| formula | space group | functional | remark | largest site-resolved magnetic moment [Bohr magnetons] | net magnetization [T] | spin polarization ratio at the Fermi energy (absolute value) [%] | magnetic energy difference ΔE = E_other − EFM (lowest-energy other order) [meV per magnetic atom] |
|---|---|---|---|---|---|---|---|
| Hf2Ni5N | No. 47 | r2SCAN | the magnetic order is undecided | 0.05 | 0.01 | 4 | 0.0 |